First-principles data

1. monoclinic HfO₂, defect pair of a Lu dopant on a Hf site and a Zr dopant on a Hf site (LuHf–ZrHf), charge +1, spin 1, about C1 symmetry, nucleus: O with 1 Zr at 2.07 Å, 1 Hf at 2.10 Å, 1 O at 2.34 Å and 1 Lu at 2.43 Å, 2.95 Å from the atom with the most spin: DD-PBE0 on HSE06 geometries isotropic ¹⁷O hyperfine coupling a -24.6 MHz, axial ¹⁷O hyperfine coupling b (A∥ = a + 2b) -37.7 MHz, quadrupole coupling eQVzz/h of ¹⁷O -8.69 MHz, net spin on the atom (in its Voronoi cell) 0.481 electrons
2. hafnon (HfSiO₄), defect pair of a P dopant on a Si site and a Ti dopant on a Hf site (PSi–TiHf), charge -3, spin 1, about C1 symmetry, nucleus: O with 1 Si at 1.61 Å, 1 Hf at 2.06 Å and 1 Ti at 2.24 Å, 2.24 Å from the atom with the most spin: r2SCAN on HSE06 geometries (remark: in a test radical the isotropic part was over 25% off the all-electron value) isotropic ¹⁷O hyperfine coupling a -4.40 MHz, axial ¹⁷O hyperfine coupling b (A∥ = a + 2b) -0.79 MHz
3. rutile GeO₂, defect pair of a N dopant on an O site and a Si dopant on a Ge site (NO–SiGe), charge 0, spin 1/2, about C2v symmetry, nucleus: O with 1 Si at 1.80 Å and 2 Ge at 1.89 to 1.93 Å, 2.58 Å from the atom with the most spin, mean of 4 alike: PBEsol on HSE06 geometries isotropic ¹⁷O hyperfine coupling a -2.74 MHz, axial ¹⁷O hyperfine coupling b (A∥ = a + 2b) -4.74 MHz, quadrupole coupling eQVzz/h of ¹⁷O 7.00 MHz, net spin on the atom (in its Voronoi cell) 0.026 electrons
4. β-Ga2O3 (C2/m), In on Ga's site next to Zn on Ga's site, charge 0, spin 1/2, on the Ga site with 4 O at a mean 1.84 Å and the Ga site with 6 O at a mean 2.00 Å, about Cs symmetry, nucleus: O with 3 Ga at 1.84 to 1.92 Å, 2.78 Å from the atom with the most spin, mean of 2 alike: PBEsol on HSE06 geometries isotropic ¹⁷O hyperfine coupling a -0.71 MHz, axial ¹⁷O hyperfine coupling b (A∥ = a + 2b) -5.69 MHz, quadrupole coupling eQVzz/h of ¹⁷O 6.39 MHz, net spin on the atom (in its Voronoi cell) 0.034 electrons
5. monoclinic ZrO₂ (P2₁/c), Te dopant on an O site (TeO), charge +1, spin 1/2, on the O site with 3 Zr at a mean 2.09 Å, about C1 symmetry, nucleus: O with 4 Zr at 2.09 to 2.38 Å, 2.87 Å from the atom with the most spin: HSE06 hybrid DFT (remark: this charge is never the stable one) isotropic ¹⁷O hyperfine coupling a -8.62 MHz, axial ¹⁷O hyperfine coupling b (A∥ = a + 2b) -1.88 MHz, quadrupole coupling eQVzz/h of ¹⁷O -1.11 MHz, field-gradient asymmetry η 0.49, net spin on the atom (in its Voronoi cell) 0.014 electrons, net s spin on the atom (in its PAW sphere) 0.001 electrons
6. MgO, defect pair of a Na dopant on a Mg site and the Mg vacancy (NaMg–VMg), charge -1, spin 1, about C2v symmetry, nucleus: O with 6 Mg at 2.09 to 2.16 Å, 2.78 Å from the atom with the most spin, mean of 2 alike: r2SCAN on HSE06 geometries (remark: in a test radical the isotropic part was over 25% off the all-electron value) isotropic ¹⁷O hyperfine coupling a -5.98 MHz, axial ¹⁷O hyperfine coupling b (A∥ = a + 2b) -6.50 MHz
7. ordered Hf₀.₅Zr₀.₅O₂ (Pc), defect pair of an Al dopant on a Hf site and a Ti dopant on a Hf site (AlHf–TiHf), polar orthorhombic phase, Hf and Zr in alternate (001) planes, charge 0, spin 1/2, about C1 symmetry, nucleus: O with 1 Al at 2.02 Å, 1 Hf at 2.05 Å, 1 Zr at 2.19 Å and 1 O at 2.26 Å, 2.26 Å from the atom with the most spin: HSE06 hybrid DFT (remark: a lower, rearranged state exists) isotropic ¹⁷O hyperfine coupling a -59.2 MHz, axial ¹⁷O hyperfine coupling b (A∥ = a + 2b) -38.0 MHz, quadrupole coupling eQVzz/h of ¹⁷O -2.61 MHz, field-gradient asymmetry η 0.45, net spin on the atom (in its Voronoi cell) 0.227 electrons, net s spin on the atom (in its PAW sphere) 0.009 electrons
8. corundum (Al₂O₃), Pt dopant on an Al site (PtAl), charge 0, spin 1/2, about C1 symmetry, nucleus: O with 3 Al at 1.86 to 2.04 Å and 1 Pt at 2.03 Å, 2.03 Å from the atom with the most spin: DD-PBE0 on HSE06 geometries isotropic ¹⁷O hyperfine coupling a -16.6 MHz, axial ¹⁷O hyperfine coupling b (A∥ = a + 2b) -3.96 MHz, quadrupole coupling eQVzz/h of ¹⁷O -4.34 MHz, net spin on the atom (in its Voronoi cell) 0.017 electrons
9. ZnO, defect pair of an Al dopant on a Zn site and a Cu dopant on a Zn site (AlZn–CuZn), charge +1, spin 1/2, about Cs symmetry, nucleus: O with 4 Zn at 1.97 to 1.98 Å, 4.98 Å from the atom with the most spin: PBEsol on HSE06 geometries isotropic ¹⁷O hyperfine coupling a -1.80 MHz, axial ¹⁷O hyperfine coupling b (A∥ = a + 2b) -1.63 MHz, quadrupole coupling eQVzz/h of ¹⁷O -0.43 MHz, net spin on the atom (in its Voronoi cell) 0.009 electrons
10. rutile TiO₂, Ru dopant on a Ti site (RuTi), charge +3, spin 1/2, about Cs symmetry, nucleus: O with 1 Ru at 1.84 Å and 2 Ti at 2.11 to 2.14 Å, 1.84 Å from the atom with the most spin, mean of 4 alike: HSE06 hybrid DFT isotropic ¹⁷O hyperfine coupling a -1.86 MHz, axial ¹⁷O hyperfine coupling b (A∥ = a + 2b) -16.9 MHz, quadrupole coupling eQVzz/h of ¹⁷O -4.00 MHz, field-gradient asymmetry η 0.54, net spin on the atom (in its Voronoi cell) 0.050 electrons, net p spin on the atom (in its PAW sphere) 0.035 electrons
11. C-type Y₂O₃, defect pair of a Zr dopant on an Y site and the Y vacancy (ZrY–VY), charge -1, spin 1/2, on the Y site with 6 O at a mean 2.28 Å and the Y site with 6 O at a mean 2.28 Å, about C1 symmetry, nucleus: O with 4 Y at 2.26 to 2.37 Å, 2.76 Å from the atom with the most spin: r2SCAN on HSE06 geometries (remark: this charge is never the stable one; in a test radical the isotropic part was over 25% off the all-electron value) isotropic ¹⁷O hyperfine coupling a -9.69 MHz, axial ¹⁷O hyperfine coupling b (A∥ = a + 2b) -10.8 MHz
12. c-In₂O₃, Os dopant on an In site (OsIn), charge +3, spin 1, on the In site with 6 O at a mean 2.19 Å, about C2 symmetry, nucleus: O with 1 Os at 1.87 Å and 3 In at 2.34 to 2.43 Å, 1.87 Å from the atom with the most spin, mean of 2 alike: r2SCAN on HSE06 geometries (remark: in a test radical the isotropic part was over 25% off the all-electron value) isotropic ¹⁷O hyperfine coupling a -10.7 MHz, axial ¹⁷O hyperfine coupling b (A∥ = a + 2b) 5.46 MHz
13. hexagonal La₂O₃ (P3̄m1), defect pair of a N dopant on an O site and a N dopant on an O site (NO–NO), charge +2, spin 1, on the O site with 6 La at a mean 2.73 Å and the O site with 4 La at a mean 2.39 Å, about Cs symmetry, nucleus: O with 4 La at 2.36 to 2.42 Å, 3.15 Å from the atom with the most spin, mean of 2 alike: HSE06 hybrid DFT isotropic ¹⁷O hyperfine coupling a -1.35 MHz, axial ¹⁷O hyperfine coupling b (A∥ = a + 2b) -0.76 MHz, net spin on the atom (in its Voronoi cell) 0.014 electrons, net p spin on the atom (in its PAW sphere) 0.009 electrons
14. zircon (ZrSiO₄), defect pair of an Al dopant on a Si site and a N dopant on an O site (AlSi–NO), charge +3, spin 1/2, about C1 symmetry, nucleus: O with 1 N at 1.16 Å and 2 Zr at 2.44 to 2.65 Å, 1.16 Å from the atom with the most spin: r2SCAN on HSE06 geometries (remark: in a test radical the isotropic part was over 25% off the all-electron value) isotropic ¹⁷O hyperfine coupling a -20.0 MHz, axial ¹⁷O hyperfine coupling b (A∥ = a + 2b) -44.2 MHz
15. antiferrodistortive TiSrO₃, defect pair of an Al dopant on a Ti site and a F dopant on an O site (AlTi–FO), charge +1, spin 1/2, on the O site with 4 Sr and 2 Ti at a mean 2.49 Å, about C1 symmetry, nucleus: O with 2 Ti at 1.93 to 1.99 Å and 2 Sr at 2.65 to 2.66 Å, 2.83 Å from the atom with the most spin: PBEsol on HSE06 geometries (remark: some of the distortion may be the host's own) isotropic ¹⁷O hyperfine coupling a -3.89 MHz, axial ¹⁷O hyperfine coupling b (A∥ = a + 2b) -7.22 MHz, quadrupole coupling eQVzz/h of ¹⁷O -0.88 MHz, net spin on the atom (in its Voronoi cell) 0.046 electrons
16. rutile SnO₂ (P4₂/mnm), W dopant on a Sn site (WSn), charge +1, spin 1/2, about D2h symmetry, nucleus: O with 3 Sn at 2.06 to 2.08 Å, 3.8 Å from the atom with the most spin, mean of 4 alike: r2SCAN on HSE06 geometries (remark: sensitive to the k-mesh; in a test radical the isotropic part was over 25% off the all-electron value) isotropic ¹⁷O hyperfine coupling a -9.28 MHz, axial ¹⁷O hyperfine coupling b (A∥ = a + 2b) -1.35 MHz